First-principles data

Task: estimate the r²SCAN+rVV10 result for clean AlN(10-10) with adsorbed Si2Cl6 (coverage 1.08 per nm², intact) (remark: at best metastable, as a reacted form is lower in r2SCAN+rVV10).
Answer: shortest bond from adsorbate Cl to surface Al 2.47 Å, largest change in Si-Cl bond length on adsorption 0.061 Å and largest change in Si-Si bond length on adsorption 0.024 Å